First-principles data

- GdCoPbSi2 (Aem2): GGA-PBEsol density 8.590 g/cm³, mean distance to the nearest neighbour 2.406 Å, lattice constant a 6.288 Å, lattice constant b 6.091 Å, lattice constant c 9.681 Å
- Ta5Hf3 (P4/mmm): PET-OMAD-S (machine-learned potential) (remark: without LO-TO splitting) highest zone-center phonon frequency 142 cm-1
- ScTi3Bi2P2 (P-3m1), P3m1 order with 2% unlike pairs: PET-OMAD-S (machine-learned potential) bulk modulus 99 GPa
- In2Ga3Al3As8 (P3m1), P3m1 order with 30% unlike pairs: MGGAC computed band gap 1.39 eV